OFR2 predicts that carbon-site oxygen in ordered Nb$_2$CSi$_{0.5}$Ge$_{0.5}$ (P-6m2, hexagonal) (1 of 8 replaced) has an electronic density of states near the Fermi level (within about 0.4 eV) of 0.399 states/eV per atom. r2SCAN gives silver-site magnesium in Y$_2$Pd$_5$Ag (I4/mmm, tetragonal) (1 of 4 replaced) (remark: doubtful) an electronic density of states near the Fermi level (within about 0.4 eV) of 0.154 states/eV per atom. GAM predicts that TiRu5Si4 (P4/mmm) (remark: doubtful: it includes the strain energy of another functional's geometry) has a formation energy from the elements of -1.16 eV atom⁻¹. MACE-MPA-0 (machine-learned potential) gives P substituting for Si (site 3 of 5) in SiGe (Pmm2) (1 in 16) a substitution energy of -0.12 eV.